Simulation summary

Experiment gives As2S3 (amorphous) an optical gap of 2.5 eV (10 K). Within PBE+D3(BJ), As<sub>2</sub>S<sub>3</sub> (space group Pnma, #62) is found to have a computed band gap of 1.10 eV.

Within PBE, Si<sub>2</sub>GeSn (11-20) (space group P3m1, #156) (8.1 Å film, hydrogen-capped) is found to have an ionization energy of 4.65 eV.

P substituting for Si (site 4 of 5) in Si5GeSn4 (space group R3m) (20% P) was studied in PBEsol, where its lattice constant a equals 4.232 Å, its lattice constant c equals 49.64 Å, its mean distance from the doped site to its 4 nearest neighbours equals 2.476 Å and its change in volume per atom equals -0.395 %.

Within HSE06, Cu<sub>2</sub>ScInW<sub>4</sub>O<sub>16</sub> (space group C2, #5) is found to have a computed band gap of 1.67 eV.

Within PBEsol, wurtzite CuCl (11-20) (5.6 Å film) is found to have a mean distance to the nearest neighbour of 2.232 Å, a distance between the film's outermost nuclei of 4.320 Å and a shortest distance between two atoms of 2.209 Å.

As measured, Cu0.2Au0.8 (alloy) has a mean surface energy of 1.14 J/m² (1123 K). Au<sub>4</sub>Cu (10-11) (space group R-3m, #166) (10.1 Å film) was studied in PBEsol (remark: doubtful: it includes the strain energy of another functional's geometry), where its surface energy equals 1.51 J/m².

In the lab, Fe (Im-3m) shows a mean surface energy of 1.95 J/m² (in ultra high vacuum or helium). Within optB88-vdW, alpha-Fe (001) (5.6 Å film) (remark: doubtful: it includes the strain energy of another functional's geometry) is found to have a surface energy of 2.83 J/m².

A neutral C vacancy in Y3C2I (space group P-3m1) (24-atom cell, from the pure elements) was studied in r2SCAN, where its formation energy equals 1.82 eV.